PtRh2V (Ama2), neutral rhodium vacancy (next to 4 Pt, 4 Rh and 4 V), supercell size: 32 atoms, reference: pure elements
functional: r²SCAN+SOC
remark: doubtful: it includes the strain energy of another functional's geometry
formation energy: 1.99 eV

PbB2ZrO6 (R-3), neutral native boron interstitial, supercell size: 30 atoms, reference: pure elements
functional: MACE-MPA-0 (machine-learned potential)
formation energy: 2.54 eV